Simulation summary

A Xe atom (bonded to 2 F) of intact adsorbed XeF2 on hydroxylated anatase TiO2 (001) facet with 4.7 singly coordinated OH groups per nm² (adsorbed at a surface density of 0.78 × 10¹⁴ per cm²) was studied in r2SCAN+rVV10 (remark: the real surface's full reconstruction is left out; at best metastable, as a reacted form is lower), where its shortest Xe-F bond distance equals 2.01 Å, its d_max(Xe–F) equals 2.02 Å and its height relative to the topmost heavy atom of the surface before adsorption equals 1.5 Å.